First-principles data

Cd3Hg2Se5 [R3m], +1% biaxial strain in the (10-10) plane by Stillinger-Weber (force field) => lowest q = 0 optical phonon frequency ν_opt (minus sign if imaginary) 31.22 1/cm